{"compound": "α-cristobalite SiO2(101) with 4.9 single silanols per nm²", "system": "surface O atom (bonded to Si, and to Hf of the adsorbate; 0.3 Å below the adsorbate-free surface's top heavy atom) beside the adsorbed product of the step O-HfI3* + H2S → O-HfI2(SH)* + HI (earlier: HfI4 binds at O-H and loses I as HI), coverage 0.61 per nm²", "method": "r2SCAN ΔSCF on r2SCAN+rVV10 geometries", "remark": "its lab check passed, but had no case like this; the product may have lower forms", "O 1s core-level binding energy (CLBE, from the surface's pre-adsorption vacuum level, aligned to one measured peak) [eV]": 537.09, "O 1s core-level shift with respect to the substrate line [eV]": -0.88, "O 1s XPS shift due to initial-state effects, measured from the substrate's own peak [eV]": -0.05, "O 1s core-level shift from the substrate line (final-state part only) [eV]": -0.83}